Simulation summary

formula; symmetry; functional; result
CaBa₂TeO₆; Fm3̄m; DFT-r2SCAN; "2p-projected electron count per O site in the occupied bands 5.2; VBM-referenced center of mass of the occupied O 2p partial DOS -1.79 eV"
IrCoO₄; Cmmm; r²SCAN+U; "3d-projected electron count per Co site in the occupied bands 7.1; EF-referenced center of mass of the occupied Co 3d partial DOS -3.31 eV; 5d-projected electron count per Ir site in the occupied bands 6.2; EF-referenced center of mass of the occupied Ir 5d partial DOS -4.67 eV; 2p-projected electron count per O site in the occupied bands 4.9; EF-referenced center of mass of the occupied O 2p partial DOS -4.24 eV"